HSE06 on r2SCAN geometries run on amorphous InGaZnO4 of low density (4.75 g/cm³), O atom (bonded to 1 In and 2 Ga; 3.74 Å from the defect) at interstitial H (charge -1; as H on metal; nearest metals Zn at 1.7 Å, In at 2.1 Å, Zn at 2.9 Å, In at 2.9 Å and Ga at 3.3 Å) (remark: such values missed their lab check; a learned potential made the glass; usually not the lowest form at this charge) finished: electric quadrupole coupling constant C_Q of the O-17 nucleus = 5.66 MHz